First-principles data

Within PBEsol, W diffusion along the Σ7 (21-30)[0001] symmetric tilt grain boundary in hcp Ru (remark: the same calculation in r2SCAN missed its lab check) is found to have a diffusion activation energy along [0001], including any defect formation of 2.89 eV and a diffusion activation energy along [45̄10], including any defect formation of 3.97 eV.

N diffusion along the bcc Mo Σ3[11̄0](111) STGB was studied in PBEsol (remark: the same calculation in r2SCAN missed its lab check), where its diffusion activation energy along [11̄0], including any defect formation equals 1.99 eV, its diffusion activation energy along [112̄], including any defect formation equals 2.03 eV, its change in diffusion activation energy from bulk to boundary (direction of lowest activation energy) equals 1.20 eV and its segregation-corrected activation energy difference, Qgb + E_seg − Q_bulk (easiest direction) equals -1.21 eV.